First-principles data

[rev-vdW-DF2] Mo/Si-terminated tetragonal MoSi₂(110) surface with subsurface interstitial N, N adlayer at 5.6 at./nm² (3 at./cell), most weakly held atom buried at its energetically preferred site 2.15–4.3 Å down, rest of the layer still on the surface: z(N) − z(top atoms of clean surface) = -2.71 angstrom, distance between N and the closest Si atom = 1.78 angstrom, distance between N and the closest Mo atom = 2.00 angstrom, shortest distance from this nitrogen atom to another nitrogen atom of the layer = 4.37 angstrom, Bader charge on N = -1.91 e
[rev-vdW-DF2] transition state for N diffusion into Al-terminated Al₃Ta(110), N at 1.4 at./nm², between its strongest binding sites 0 to 2.15 Å and 2.15 to 5 Å under the surface: z(N) − z(top atoms of clean surface) = -2.66 angstrom, distance between N and the closest Al atom = 1.80 angstrom, distance between N and the closest Ta atom = 2.14 angstrom, Bader charge on N = -2.20 e
[rev-vdW-DF2] subsurface interstitial N under the Si-terminated tetragonal WSi2(112) surface, the most weakly bound atom of an adsorbed layer of 4.8 N atoms/nm² (4 per cell), with the others left on the surface, most stable site 2.15 to 4.3 Å deep: z(N) − z(top atoms of clean surface) = -3.52 angstrom, distance between N and the closest Si atom = 1.78 angstrom, distance between N and the closest W atom = 2.01 angstrom, shortest distance from this nitrogen atom to another nitrogen atom of the layer = 4.75 angstrom, Bader charge on N = -2.01 e